Calculated properties

We ran CCSD(T) with measured sublimation enthalpies on the molybdenum film growth reaction Mo(C<sub>6</sub>H<sub>6</sub>)<sub>2</sub>(g) + 8 O<sub>3</sub>(g) → Mo(s) + 12 CO<sub>2</sub>(g) + 6 H<sub>2</sub>(g) and found that its reaction enthalpy at 298 K is -64.43 eV.
When solid tungsten formation via WCl<sub>5</sub>(g) + 5/2 H<sub>2</sub>O(g) → W(s) + 5/4 O<sub>2</sub>(g) + 5 HCl(g) is calculated with ωB97M-V with measured sublimation enthalpies (remark: this method missed its lab check), the reaction enthalpy at 298 K is 5.92 eV.
When the reaction Co(acac)2(g) + 2 SiH3N(CH3)2(g) → CoSi2(s) + 6/5 CH2CCCCH2(g) + 2 CH3NCH2(g) + 4 CO(g) + 43/5 H2(g) (acac: acetylacetonate) is calculated with ωB97M-V with measured sublimation enthalpies and rev-vdW-DF2's formation energy of the solid (remark: this method missed its lab check), the reaction enthalpy at 298 K is 10.30 eV.
When the reaction TiCpCl3(g) + 3 SiH3Cl(g) → TiSi2(s) + CpH(g) + SiCl2(g) + 2 H2(g) + 4 HCl(g) is calculated with CCSD(T) with measured sublimation enthalpies and rev-vdW-DF2's formation energy of the solid, the reaction enthalpy at 298 K is 4.55 eV.
When the reaction CoCp(CO)2(g) + 5/14 (CH3)3CNH2(g) → Co(s) + 15/14 CpH(g) + 5/14 CH3C(CH2)NH2(g) + 2 CO(g) is calculated with ωB97M-V with measured sublimation enthalpies (remark: this method missed its lab check), the reaction enthalpy at 298 K is 0.49 eV.
We ran CCSD(T) with measured sublimation enthalpies on the nickel film growth reaction Ni(CO)<sub>4</sub>(g) + 4 N<sub>2</sub>O(g) → Ni(s) + 4 CO<sub>2</sub>(g) + 4 N<sub>2</sub>(g) and found that its reaction enthalpy at 298 K is -13.26 eV.
We ran ωB97M(2) with measured sublimation enthalpies on the reaction Ru(Me-amd)2(CO)2(g) + 1/2 CH3OH(g) → Ru(s) + 4 HCN(g) + 5/2 CO(g) + 4 CH4(g) (Me-amd: N,N'-dimethylacetamidinate) (remark: the same calculation in ωB97M-V missed its lab check) and found that its reaction enthalpy at 298 K is 3.66 eV.
We ran CCSD(T) with measured sublimation enthalpies on the reaction Pt(CH3)2(CO)2(g) + chd(g) → Pt(s) + C6H6(g) + 2 CO(g) + 2 CH4(g) (chd: 1,3-cyclohexadiene) and found that its reaction enthalpy at 298 K is -1.66 eV.